Computed values

We ran HSE06+D3(BJ) on SnZrHfS$_{6}$ [Cm, #8] (+2% biaxial strain in the (001) plane) and found that its computed minimum direct energy gap is 1.708 eV, its energy relative to the unstrained structure is 8.772 meV per atom and its half-trace of the in-plane stress tensor (compression negative) is 3.155 GPa. When Ag$_{4}$PtPd$_{4}$ [I4/mmm, #139] (+1% uniaxial strain along [001]) is calculated with EAM (force field), the volume is 15.6 A^3/atom. When Cu$_{7}$P [Fm$\bar{3}$m, #225] is calculated with DFT (PBEsol) (remark: without LO-TO splitting), the maximum zone-center phonon frequency (no LO-TO splitting) is 266 cm⁻¹. We ran r2SCAN meta-GGA on In$_{3}$CuSb$_{2}$Te$_{2}$ [P$\bar{4}$m2, #115] and found that its E$_{form}$ is -0.30 eV atom⁻¹. We ran HSE06 hybrid DFT on VInO$_{2}$ [R$\bar{3}$m, #166] (remark: without LO-TO splitting) and found that its maximum zone-center phonon frequency (no LO-TO splitting) is 618 cm⁻¹. We ran r2SCAN meta-GGA on VGe [P213] and found that its volumetric mass density is 7.230 g/cm3, its average nearest-neighbor distance is 2.447 Å, its unit-cell edge length a is 4.842 Å and its mean bond length between the V site and its 13 nearest neighbours is 2.770 Å. We ran DFT (PBEsol) on Hf2CB [I41/amd] (on the lattice of Hf2CN) and found that its density of states within about 0.2 eV of the Fermi energy is 0.295 states/eV per atom. We ran PET-OMat-S (machine-learned potential) on Si4Ge3Sn [Pm] and found that its E$_{form}$ is 0.07 eV atom⁻¹.